Computed values

* Al2S2Te (space group I41md): r²SCAN strong-absorption edge at α = 10 × 10⁴ cm⁻¹ 3.401 eV, reflectance R at λ = 589 nm 18.71 %, index of refraction at 589 nm 2.524, extinction coefficient κ (λ = 589 nm) 0.000, index of refraction at 193 nm 2.406, extinction coefficient κ (λ = 193 nm) 2.037
* GdErB<sub>3</sub>C<sub>2</sub> (space group Amm2, #38), superlattice period 1 + 1: PBEsol ΔH<sub>f</sub> -0.51 eV/atom
* ordered Mg<sub>0.5</sub>Zn<sub>0.5</sub>S<sub>0.25</sub>Se<sub>0.75</sub> (space group P-42<sub>1</sub>m, #113), superlattice period 2 + 2: r2SCAN50 theoretical electronic band gap 5.49 eV
* CsLaCdS<sub>3</sub> (space group Cmcm, #63): SOGGA (remark: doubtful) harmonic mean of the directional hole effective masses 0.825 m₀
* SnPbO<sub>2</sub> (space group Pmn2<sub>1</sub>, #31), superlattice period 2 + 2: DD-r2SCANH theoretical electronic band gap 2.51 eV
* Sr2Pt4SnGeSi2 (space group P-4m2), 1 + 1 superlattice: LAK (remark: doubtful: the cells may differ in a second way, such as a distortion that only some of them made, so their differences needn't come from the stated change) density of states N(E) averaged over approximately E<sub>F</sub> ± 0.4 eV 0.410 states/eV per atom
* SnHgSe<sub>2</sub>, sheet, 2L, θ = 180°, Se atop Sn: HSE06+D3(BJ) theoretical minimum direct band gap 0.320 eV
* TiCr<sub>2</sub> (space group Fd-3m, #227): r²SCAN density of states N(E) averaged over approximately E<sub>F</sub> ± 0.4 eV 0.583 states/eV per atom, isotropic shear modulus μ (Hill approximation) 79.30 GPa, Young's modulus (Voigt–Reuss–Hill average) 211.6 GPa, C11 304.2 GPa, C12 166.9 GPa, C44 87.30 GPa
* Rb2SrCaAsP (space group Pm), 2 + 2 superlattice: HSE06 harmonic mean of the directional hole effective masses 1.093 m₀
* InHS (space group P-1, #2): PET-OMAD-S+D3(BJ) (machine-learned potential) (remark: doubtful: it relaxed to a cell whose proportions differ from the given one's by over 8%) atomic volume 20.0 Å³/atom
* ordered GaBiSe<sub>0.5</sub>S<sub>0.5</sub> (space group Cm, #8), superlattice period 1 + 1: HSE06+D3 S–neighbour distance averaged over the 3 closest atoms 2.400 angstrom, Se–neighbour distance averaged over the 3 closest atoms 2.504 angstrom
* AlGaSe<sub>3</sub> (space group Pmm2, #25), superlattice period 2 + 2: r2SCAN+D4 atomic volume 24.8 Å³/atom
* RbAgCdSe2 (space group I-4m2): HSE06 theoretical density 5.455 g/cm3, avg. NN distance r<sub>NN</sub> 2.935 angstrom, a 4.390 angstrom, c-axis lattice parameter 14.65 angstrom, Rb–neighbour distance averaged over the 8 closest atoms 3.701 angstrom
* TiAlRu (space group Pmma, #51), superlattice period 2 + 2: MACE-MPA-0 (machine-learned potential) ΔH<sub>f</sub> -0.48 eV/atom
* ordered Sc<sub>0.5</sub>In<sub>0.5</sub>N (space group Pmm2, #25), superlattice period 3 + 3: PBEsol incompressibility 142 GPa
* PdAl<sub>2</sub> (space group Fm-3m, #225): PBEsol ΔH<sub>f</sub> -0.61 eV/atom